Simulation summary

Calculations on Y3Ga9Al2 in No. 71 with r²SCAN yield a mass per unit volume of 5.99 g/cm^3, a ΔE vs. competing phases of 31 meV atom⁻¹, an energy of cohesion of 3.70 eV per atom and a total density of states (TDOS) at E_F of 0.25 per eV per atom.

With r2SCAN+rVV10, we obtain for AlSiP3 in No. 62 a mass per unit volume of 2.79 g/cm^3, a ΔE vs. competing phases of 4 meV atom⁻¹ and an energy of cohesion of 4.24 eV per atom.

Calculations on TlTi4S8 in No. 166 with r²SCAN yield a mass per unit volume of 3.41 g/cm^3, a ΔE vs. competing phases of -2 meV atom⁻¹, an energy of cohesion of 4.86 eV per atom and a total density of states (TDOS) at E_F of 0.43 per eV per atom.

With r²SCAN, we obtain for B2 RhIn a mass per unit volume of 10.99 g/cm^3, a ΔE vs. competing phases of -46 meV atom⁻¹, an energy of cohesion of 4.44 eV per atom and a total density of states (TDOS) at E_F of 0.64 per eV per atom.

Calculations on α-GeTe with optB86b-vdW yield a mass per unit volume of 6.08 g/cm^3 and a ΔE vs. competing phases of -49 meV atom⁻¹. In experiments on it, the density is 6.19 g/cm³ (rhombohedral).

With r2SCAN+rVV10, we obtain for Bi5Nb3O15 in Pnc2 a mass per unit volume of 8.03 g/cm^3, a ΔE vs. competing phases of 14 meV atom⁻¹ and an energy of cohesion of 5.42 eV per atom.

Calculations on Ba3Bi5 in No. 43 with r2SCAN+rVV10 yield a mass per unit volume of 7.82 g/cm^3, a ΔE vs. competing phases of 2 meV atom⁻¹, an energy of cohesion of 3.33 eV per atom and a total density of states (TDOS) at E_F of 0.38 per eV per atom.

Calculations on Na2AgF4 in No. 14 with r²SCAN yield a mass per unit volume of 4.06 g/cm^3, a ΔE vs. competing phases of -12 meV atom⁻¹ and an energy of cohesion of 3.49 eV per atom.

Calculations on Sn5SbTe4 in No. 87 with r2SCAN+rVV10 yield a mass per unit volume of 6.60 g/cm^3, a ΔE vs. competing phases of 16 meV atom⁻¹, an energy of cohesion of 3.23 eV per atom and a total density of states (TDOS) at E_F of 0.36 per eV per atom.

Calculations on CaPtP in Pmc21 with r²SCAN yield a mass per unit volume of 7.47 g/cm^3, a ΔE vs. competing phases of -101 meV atom⁻¹, an energy of cohesion of 5.01 eV per atom and a total density of states (TDOS) at E_F of 0.05 per eV per atom.

Calculations on InGa2Te3 in No. 12 with r2SCAN+rVV10 yield a mass per unit volume of 5.48 g/cm^3, a ΔE vs. competing phases of 18 meV atom⁻¹ and an energy of cohesion of 3.11 eV per atom.

With r2SCAN+rVV10, we obtain for C6N4S2Cl2 in P21/c a mass per unit volume of 2.10 g/cm^3, a ΔE vs. competing phases of 236 meV atom⁻¹ and an energy of cohesion of 5.15 eV per atom.

With r2SCAN+rVV10, we obtain for SrAuAs in No. 194 a mass per unit volume of 8.18 g/cm^3, a ΔE vs. competing phases of -122 meV atom⁻¹, an energy of cohesion of 3.99 eV per atom and a total density of states (TDOS) at E_F of 0.03 per eV per atom.

Calculations on AgCdInS3 in No. 20 with r2SCAN+rVV10 yield a mass per unit volume of 4.87 g/cm^3, a ΔE vs. competing phases of 7 meV atom⁻¹ and an energy of cohesion of 3.36 eV per atom.

With r²SCAN, we obtain for Ag3SnTe3 in No. 148 a mass per unit volume of 7.06 g/cm^3, a ΔE vs. competing phases of 34 meV atom⁻¹, an energy of cohesion of 2.79 eV per atom and a total density of states (TDOS) at E_F of 0.27 per eV per atom.

With r2SCAN+rVV10, we obtain for Mg3Hg12WS16 in No. 217 a mass per unit volume of 6.60 g/cm^3, a ΔE vs. competing phases of 169 meV atom⁻¹, an energy of cohesion of 2.65 eV per atom and a total density of states (TDOS) at E_F of 0.19 per eV per atom.

Calculations on Cu3SbSe4 in No. 31 with r2SCANh yield a mass per unit volume of 5.79 g/cm^3 and a ΔE vs. competing phases of 8 meV atom⁻¹. Measurements on Cu3SbSe4 (stannite type, I-42m) find a density of 5.77 g/cm³ (298 K).

Calculations on Cu2BeGeS4 in No. 82 with r²SCAN yield a mass per unit volume of 4.08 g/cm^3, a ΔE vs. competing phases of -1 meV atom⁻¹ and an energy of cohesion of 4.03 eV per atom.

With r2SCAN+rVV10, we obtain for PbSnTe2 in No. 166 a mass per unit volume of 7.28 g/cm^3, a ΔE vs. competing phases of 5 meV atom⁻¹ and an energy of cohesion of 3.25 eV per atom.

Calculations on CuC32N8F16 in No. 2 with r²SCAN yield a mass per unit volume of 2.01 g/cm^3, a ΔE vs. competing phases of 268 meV atom⁻¹ and an energy of cohesion of 5.71 eV per atom.

Calculations on AlB2 in No. 191 with r2SCAN+rVV10 yield a mass per unit volume of 3.19 g/cm^3, a ΔE vs. competing phases of 16 meV atom⁻¹, an energy of cohesion of 5.50 eV per atom and a total density of states (TDOS) at E_F of 0.12 per eV per atom. As measured, it has a density of 3.19 g/cm³ (hexagonal, X-ray).

Calculations on SrCo2O4 in No. 11 with r²SCAN yield a mass per unit volume of 5.81 g/cm^3, a ΔE vs. competing phases of 49 meV atom⁻¹ and an energy of cohesion of 5.07 eV per atom.

With r²SCAN, we obtain for Cu8C in No. 225 a mass per unit volume of 8.59 g/cm^3, an energy of cohesion of 4.04 eV per atom and a total density of states (TDOS) at E_F of 0.321 per eV per atom.

With r²SCAN, we obtain for normal spinel Mg2TiO4 in Fd-3m (no spin) a mass per unit volume of 3.62 g/cm^3 and an energy of cohesion of 5.95 eV per atom. In the lab, Mg2TiO4 (cubic, Fd-3m) shows a density of 3520 kg/m³.

With r²SCAN, we obtain for SrAl2O4 in P21 a mass per unit volume of 3.56 g/cm^3, a ΔE vs. competing phases of -7 meV atom⁻¹ and an energy of cohesion of 6.23 eV per atom.

With GGA-PBEsol, we obtain for Nb3Be2B2 in No. 71 a mass per unit volume of 6.77 g/cm^3, a ΔE vs. competing phases of 18 meV atom⁻¹ and a total density of states (TDOS) at E_F of 0.34 per eV per atom.

With r2SCAN+rVV10, we obtain for Sc4HfN4 in No. 166 a mass per unit volume of 5.95 g/cm^3, a ΔE vs. competing phases of 46 meV atom⁻¹, an energy of cohesion of 6.72 eV per atom and a total density of states (TDOS) at E_F of 0.36 per eV per atom.

With HSE06, we obtain for Ba2ErBiO6 in No. 12 a mass per unit volume of 7.99 g/cm^3 and a ΔE vs. competing phases of -83 meV atom⁻¹.

Calculations on Ni24Ge8C in No. 221 (spin-paired calculation) with r²SCAN yield a mass per unit volume of 9.19 g/cm^3, an energy of cohesion of 4.75 eV per atom and a total density of states (TDOS) at E_F of 0.509 per eV per atom.

Calculations on UCo3 in No. 166 with r²SCAN yield a mass per unit volume of 12.47 g/cm^3, an energy of cohesion of 4.98 eV per atom and a total density of states (TDOS) at E_F of 1.06 per eV per atom.

With r2SCAN+rVV10, we obtain for Pd2Au3In3 in No. 189 a mass per unit volume of 13.16 g/cm^3, a ΔE vs. competing phases of 7 meV atom⁻¹, an energy of cohesion of 3.90 eV per atom and a total density of states (TDOS) at E_F of 0.20 per eV per atom.

Calculations on CaFeO(AsO4) in No. 19 with r2SCAN+U yield a mass per unit volume of 4.15 g/cm^3 and a ΔE vs. competing phases of 49 meV atom⁻¹.